Calculated properties

Pd2Cd5Au in No. 65; PBEsol; lowest Γ-point phonon frequency excluding acoustic modes (imaginary reported as negative) 38.64 cm-1
chalcopyrite ZnGeSb2; PET-OMAD-S+D3(BJ) (machine-learned potential); shear modulus (VRH average) 24.84 GPa; isotropic Young's modulus in the Voigt–Reuss–Hill (VRH) scheme 64.77 GPa; c11 75.83 GPa; c12 44.86 GPa; c13 44.52 GPa; c33 76.03 GPa
LiCl in No. 194; r2SCAN; static ε_r 20.5 [lab value: LiCl (Fm-3m): static permittivity = 11.05 (static)]
Al2PbBr6 in No. 146; rVV10; B_0 12 GPa
CoNiCd2 in No. 123; r2SCAN; atomic volume 15.2 A^3/atom
Fe3AlNi2 in No. 156; PET-OMat-S (machine-learned potential); shear modulus (VRH average) 95.37 GPa; isotropic Young's modulus in the Voigt–Reuss–Hill (VRH) scheme 222.8 GPa; c11 251.9 GPa; c12 69.59 GPa; c13 20.71 GPa; c33 282.4 GPa
Sn2Sb2STe4 in No. 164; LDA; c44 40.91 GPa; Poisson's ratio (Voigt–Reuss–Hill average) 0.238
tetragonal BaTiO3 in P4mm, -2.4% biaxial strain in the (110) plane; LDA; computed E_g^dir 1.970 eV [lab value: unstrained BaTiO3 (P4mm): smallest direct gap = 3.05 eV (298 K, optical absorption)]
PdNb2S4Se2 in No. 12; HISS; computed E_gap 0.00 eV
Ga5AlAs4Sb2 in No. 25; MACE-MPA-0 (machine-learned potential) (remark: without LO-TO splitting); highest phonon wavenumber at q = 0 (without LO–TO splitting) 319 cm-1
ScMnAsO in No. 129, -0.5% isotropic strain within the (001) plane; HSE06 (remark: doubtful); atomic volume 16.1 A^3/atom
KLi2AsS4 in I-42m; PET-MAD-S 1.6 (machine-learned potential); c44 17.72 GPa; highest Γ-point phonon frequency of the simulation cell 403.3 cm-1; Poisson's ratio (Voigt–Reuss–Hill average) 0.258; longitudinal sound velocity v_l (polycrystalline) 4.755 km/s; polycrystalline transverse sound velocity 2.717 km/s; elastic Debye temperature θ_D 318.9 K